Simulation summary

Formula	Symmetry	Method	Remark	Result
Hf2TiS3Se3	P3m1	rVV10	without LO-TO splitting	top zone-centre optical mode 309 cm-1
InGa3N4	R3m	HSE	-	formation energy per atom -0.33 eV atom⁻¹